With SCAN+rVV10, we obtain for Y₆P₃TeSe₂ (P1̄) a density of states within about 0.4 eV of the Fermi level of 0.318 states/eV per atom.
Calculations on a neutral aluminum vacancy defect (site 2 of 2) in Al₅W₂ (P4/mbm) (periodic cell with 42 atoms) with mBEEF (remark: doubtful: a label or description may not fit the structure that was computed) yield a density of states within about 0.4 eV of the Fermi level of 0.453 states/eV per atom.
With HSEsol, we obtain for Cu substituting for Co in ZrCoZn4 (Pmma) (25% Cu) a density of states within about 0.4 eV of the Fermi level of 0.338 states/eV per atom.
Calculations on AuAgMg₂O₄ (Cmmm) with WC yield a density of states within about 0.4 eV of the Fermi level of 0.292 states/eV per atom.
With PBEsol, we obtain for lithium substituting for magnesium (next to 1 Cu, 9 Mg and 2 Y) in CuYMg₁₁ (C2/m) (with 9.09% lithium) a density of states within about 0.4 eV of the Fermi level of 0.508 states/eV per atom.
With HSE06, we obtain for bromine substituting for tellurium in Y₅Te (P4/mmm) (1 of 4 replaced) a density of states within about 0.4 eV of the Fermi level of 1.102 states/eV per atom.
With r2SCAN, we obtain for Pt₂IrRuLa₈ (P2/m) a density of states within about 0.4 eV of the Fermi level of 0.934 states/eV per atom.
With HSE06, we obtain for a neutral ruthenium vacancy defect in ZnRu₂V (Fm3̄m) (periodic cell with 32 atoms) a density of states within about 0.4 eV of the Fermi level of 0.580 states/eV per atom.
Calculations on VZr₂HfTe₈ (P2/m) with r²SCAN+D3(BJ) yield a density of states within about 0.4 eV of the Fermi level of 0.367 states/eV per atom, a spin polarisation near the Fermi level of 40.74 % and a largest spin moment on one atom of 1.898 μB.
With LDA, we obtain for SnNb₈ (I4/mmm) a density of states within about 0.4 eV of the Fermi level of 1.075 states/eV per atom.
With HSE12s, we obtain for lead substituting for tin in BiSn₄La₃ (I4/mcm) (1 of 16 replaced) a density of states within about 0.4 eV of the Fermi level of 0.473 states/eV per atom.
Calculations on GeSi₂C₂Sn (Pmm2) with SOGGA yield a density of states within about 0.4 eV of the Fermi level of 0.166 states/eV per atom.
With LDA, we obtain for Mg2Ag3In (Cmmm) a density of states within about 0.4 eV of the Fermi level of 0.253 states/eV per atom.
With HSE06, we obtain for a neutral Y vacancy in YRhAu2 (P4/mmm) (32-atom cell) a density of states within about 0.4 eV of the Fermi level of 0.224 states/eV per atom.
Calculations on As substituting for S (site 2 of 8) in Hf4ZrS8Te2 (P3m1) (1 in 24) with rVV10 yield a density of states within about 0.4 eV of the Fermi level of 0.247 states/eV per atom.
With PBEsol, we obtain for sodium substituting for calcium in Al₄Ni₂ScCa (Amm2) (1 of 4 replaced) a density of states within about 0.4 eV of the Fermi level of 0.491 states/eV per atom.
Calculations on IrTa (I4₁/amd) with r2SCAN yield a density of states within about 0.4 eV of the Fermi level of 0.520 states/eV per atom.
With PBEsol, we obtain for a neutral copper antisite on the iridium site in CuAg₃Co₃Ir (P4̄m2) (periodic cell with 32 atoms) a density of states within about 0.4 eV of the Fermi level of 1.034 states/eV per atom, a spin polarisation near the Fermi level of -65.04 %, a net spin moment of the cell of 22.77 μB and a largest spin moment on one atom of 1.805 μB.
With LDA, we obtain for P substituting for N in HfMoN (P3m1) (1 in 9) a density of states within about 0.4 eV of the Fermi level of 0.450 states/eV per atom.
With HSEsol, we obtain for Ti₃Ta₅C₈ (R3m) a density of states within about 0.4 eV of the Fermi level of 0.230 states/eV per atom.
With LDA, we obtain for Hg substituting for Ga in Ca3Ag3Ga (P-1) (1 in 4) a density of states within about 0.4 eV of the Fermi level of 0.569 states/eV per atom.
Calculations on sulfur substituting for antimony in Al₃GaN₂Sb₂ (Cmm2) (1 of 8 replaced) with MS-B86bl yield a density of states within about 0.4 eV of the Fermi level of 0.222 states/eV per atom.
With OFR2, we obtain for Bi substituting for Se (4-fold site) in CuBSe2 (C2/m) (1 in 16) a density of states within about 0.4 eV of the Fermi level of 0.290 states/eV per atom.
With SG4, we obtain for Sr2Pd3Ge (R-3m) a density of states within about 0.4 eV of the Fermi level of 0.429 states/eV per atom.